the Zr4RhGa (100) surface (space group I422, tetragonal) (16.6 Å thick film) was studied in r2SCAN+D3(BJ)+SOC, where its calculated band gap equals 0.00 eV. MgAl2O4 (space group R3m, rhombohedral) was studied in DD-RSH-CAM, where its calculated band gap equals 8.74 eV. Within HSE06, the Heusler TaCo2Al (110) surface (8.3 Å thick film) is found to have a calculated band gap of 0.00 eV. Within HISS, the (110) surface of Y2PtIn (space group P4/mmm) (12.5 Å film) is found to have a calculated band gap of 0.00 eV.